Computed values

According to RPBE//rev-vdW-DF2, the reaction CCHCCHCHCC* → CHCCHCHCC* + C* on Ru(10-11) has a barrier height from the adsorbed reactant to the transition state of 0.97 eV.

At the r²SCAN+rVV10//rev-vdW-DF2 level, CH3NH2(ads) → CH2NH2(ads) + H(ads) on the Rh(111) surface (remark: the same calculation in rev-vdW-DF2 missed its lab check; the slab's lower magnetic state isn't used) shows a barrier height from the adsorbed reactant to the transition state of 0.72 eV and a transition-state energy referenced to the vapour-phase reactant of -0.78 eV.

At the optB88-vdW//rev-vdW-DF2 level, the elementary step CH2OH* → HCHO* + H* at the Al/Ni-terminated (110) surface of NiAl (remark: the same calculation in rev-vdW-DF2 missed its lab check) shows a barrier height from the adsorbed reactant to the transition state of 0.55 eV.

According to r²SCAN+rVV10//rev-vdW-DF2, the reaction AlH(N(CH3)2)* → Al(N(CH3)2)* + H* on Al-terminated RuAl(100) (remark: the same calculation in rev-vdW-DF2 missed its lab check) has a barrier height from the adsorbed reactant to the transition state of 1.20 eV.

According to r²SCAN+rVV10//rev-vdW-DF2, the reaction Ir(EtCp)(cod)* → Ir(cyclo[CCH2CH2CHCHCH2CH2CH])(EtCp)* + H* on Ir(111) precovered with 7.4 O per nm² (1.61 nm² cell, cod: 1,5-cyclooctadiene) (remark: the same calculation in rev-vdW-DF2 missed its lab check on clean surfaces' barriers; includes a transfer of charge that depends on the cell, and is probably overstated) has a barrier height from the adsorbed reactant to the transition state of 1.07 eV.

At the optB88-vdW//rev-vdW-DF2 level, CH2CHCH(ads) → CHCHCH(ads) + H(ads) on the Co(0001) surface (remark: the same calculation in rev-vdW-DF2 missed its lab check) shows a barrier height from the adsorbed reactant to the transition state of 0.44 eV.

At the optB88-vdW//rev-vdW-DF2 level, Mo(HCl)(NH2)Cl3* → Mo(NH2)Cl3* + HCl* on the Mo/N-terminated β-Mo2N(001) surface (remark: the same calculation in rev-vdW-DF2 missed its lab check) shows a barrier height from the adsorbed reactant to the transition state of 0.20 eV.

According to r²SCAN+rVV10//rev-vdW-DF2, decomposition of adsorbed Si(CH3)(OH) to adsorbed CH3 and adsorbed SiOH on the W(110) surface (remark: the same calculation in rev-vdW-DF2 missed its lab check) has a barrier height from the adsorbed reactant to the transition state of 0.53 eV.

At the RPBE//rev-vdW-DF2 level, NH2* → NH* + H* on the Al-terminated θ-CuAl2(001) surface shows a barrier height from the adsorbed reactant to the transition state of 1.27 eV.

At the RPBE//rev-vdW-DF2 level, the elementary step CH3CH2C* → CH3CHC* + H* at the Al/Sc-terminated (111) surface of Al3Sc shows a barrier height from the adsorbed reactant to the transition state of 0.55 eV.

At the optB88-vdW//rev-vdW-DF2 level, the reaction cyclo[CCHCHCHCH]* → CHCHCHCHC* on Ru/Si-terminated CsCl-type RuSi(110) (remark: the same calculation in rev-vdW-DF2 missed its lab check) shows a barrier height from the adsorbed reactant to the transition state of 1.35 eV.

At the rev-vdW-DF2 level, the reaction C2H6* → C2H5* + H* on Si-terminated NiSi2(111) (remark: this method missed its lab check) shows a barrier height from the adsorbed reactant to the transition state of 1.51 eV and a transition-state energy referenced to the vapour-phase reactant of 1.31 eV.

According to rev-vdW-DF2, the reaction CNH2* → NH2* + C* on Si-terminated hexagonal MoSi2(10-11) (remark: this method missed its lab check) has a barrier height from the adsorbed reactant to the transition state of 1.32 eV.

At the optB88-vdW//rev-vdW-DF2 level, the reaction CH2NH2* → CH2* + NH2* on Al/Ir-terminated IrAl(110) (remark: the same calculation in rev-vdW-DF2 missed its lab check) shows a barrier height from the adsorbed reactant to the transition state of 1.16 eV.

According to RPBE//rev-vdW-DF2, the elementary step CH2NH2* + * → CH2NH* + H* on Al3Ti(110) with Al termination has a barrier height from the adsorbed reactant to the transition state of 1.30 eV.

At the rev-vdW-DF2 level, the dissociation of Cu(acac)2* into Cu(acac)* and acac* on the Cu(111) surface (acac: acetylacetonate) (remark: this method missed its lab check) shows a barrier height from the adsorbed reactant to the transition state of 0.10 eV and a transition-state energy referenced to the vapour-phase reactant of -1.44 eV.